First-principles data

HSE06 hybrid DFT predicts that Na3ErCl6 (space group P21/c) (remark: 4f levels left out) has a calculated energy band gap of 6.81 eV. HSE06 hybrid DFT predicts that Cu2TiS3 (space group P21/m) has a calculated energy band gap of 1.22 eV. r2SCAN meta-GGA gives orthorhombic ordered Hf₁.₅Ti₀.₅Sb (space group Immm, No. 71) a calculated energy band gap of 0.00 eV. r2SCAN meta-GGA gives tetragonal ordered ScAs₀.₅P₀.₅ (space group P4/mmm, No. 123) a calculated energy band gap of 0.00 eV. r2SCAN meta-GGA predicts that cubic NiYbH₃ (space group Pm3̄m, No. 221) has a calculated energy band gap of 0.00 eV. r²SCAN+rVV10 predicts that monoclinic PaCs₅S₅ (space group C2, No. 5) has a calculated energy band gap of 2.18 eV. r²SCAN+rVV10 gives triclinic C₁₂H₁₂BiBr₃N₂ (space group P1̄, No. 2) a calculated energy band gap of 3.25 eV. HSE06 hybrid DFT predicts that monoclinic LaLiRb₂Br₆ (space group P2₁/c, No. 14) has a calculated energy band gap of 5.65 eV. HSE06 hybrid DFT gives monoclinic CeRb₂P₂S₇ (space group C2, No. 5) a calculated energy band gap of 3.27 eV. HSE06 hybrid DFT gives AcMnAsO6 (space group P312) a calculated energy band gap of 4.26 eV. HSE06 hybrid DFT predicts that rhombohedral Hf₃CdRb₂O₈ (space group R3m, No. 160) has a calculated energy band gap of 4.79 eV. r²SCAN+rVV10 gives triclinic C₁₄H₁₄B₂N₂O₁₂Pt (space group P1̄, No. 2) a calculated energy band gap of 1.83 eV. HSE06 hybrid DFT gives NbSiTe (space group P4/nmm) a calculated energy band gap of 0.00 eV. HSE06 hybrid DFT gives monoclinic Rh₂Te₂BrCl (space group Cm, No. 8) a calculated energy band gap of 1.50 eV. HSE06 hybrid DFT gives Ir2Te2BrCl (space group Pmm2) a calculated energy band gap of 0.24 eV. r2SCAN meta-GGA gives orthorhombic CrTlO₄ (space group Pnma, No. 62) a calculated energy band gap of 2.30 eV. r2SCAN meta-GGA gives orthorhombic NbHf (space group Imma, No. 74) a calculated energy band gap of 0.00 eV. Measurements on NbHf (phase not stated) find a band gap of 0 eV (a metal, no gap). r2SCAN meta-GGA predicts that rhombohedral ZnCo₃Sc₂ (space group R3̄m, No. 166) has a calculated energy band gap of 0.00 eV. HSE06 hybrid DFT predicts that rhombohedral PaMn₄CuS₈ (space group R3m, No. 160) has a calculated energy band gap of 0.00 eV. r2SCAN meta-GGA predicts that cubic WSc₂H₆ (space group Fm3̄m, No. 225) has a calculated energy band gap of 1.04 eV. HSE06 hybrid DFT gives tetragonal TlFr₄F₅ (space group I4, No. 79) a calculated energy band gap of 5.64 eV. HSE06 hybrid DFT predicts that monoclinic LaO₂H₂I (space group P2₁/m, No. 11) has a calculated energy band gap of 4.16 eV. GW (G0W0@r²SCAN) predicts that SrAgSF (space group P4/nmm) has a calculated energy band gap of 2.65 eV. HSE06 hybrid DFT predicts that cubic BiCa₂O₄ (space group Fd3̄m, No. 227) has a calculated energy band gap of 1.03 eV. HSE06 hybrid DFT predicts that monoclinic HfThN₂Se (space group P2₁/m, No. 11) has a calculated energy band gap of 3.11 eV. r2SCAN meta-GGA gives orthorhombic Ir₄Sr₃Ge₄ (space group Immm, No. 71) a calculated energy band gap of 0.00 eV. HSE06 hybrid DFT predicts that monoclinic IrNiAs₆ (space group C2/m, No. 12) has a calculated energy band gap of 0.00 eV. HSE06 hybrid DFT gives Li2MnCl5 (space group Cm) a calculated energy band gap of 2.42 eV. HSE06 hybrid DFT predicts that rhombohedral Pa₂MnLiSe₆ (space group R3, No. 146) has a calculated energy band gap of 1.99 eV. HSE06 hybrid DFT predicts that orthorhombic Ca₄N₂Se (space group Cmcm, No. 63) has a calculated energy band gap of 1.75 eV. r2SCAN meta-GGA predicts that monoclinic TaZr₂Hf₃N₆ (space group C2/m, No. 12) has a calculated energy band gap of 0.00 eV. HSE06 hybrid DFT predicts that rhombohedral PdMnTe₂ (space group R3m, No. 160) has a calculated energy band gap of 0.00 eV.